Calculated properties

| formula | system | method | result |
|---|---|---|---|
| gaseous GaH2Et | name: ethyldihydridogallium | ωB97M-V//ωB97X-D3(BJ) | C 2p weight in the hole orbital created by vertical ionization 53 %; H 1s weight in the hole orbital created by vertical ionization 27 %; Ga 4p weight in the hole orbital created by vertical ionization 15 %; root-mean-square (RMS) radius of the orbital from which the electron is removed in vertical ionization 1.9 Å |
| gaseous Si(nPr)Cl3 | name: trichloro(propyl)silane | ωB97M-V//ωB97X-D3(BJ) | C 2p weight in the hole orbital created by vertical ionization 50 %; Cl 3p weight in the hole orbital created by vertical ionization 36 %; H 1s weight in the hole orbital created by vertical ionization 6 %; root-mean-square (RMS) radius of the orbital from which the electron is removed in vertical ionization 2.3 Å |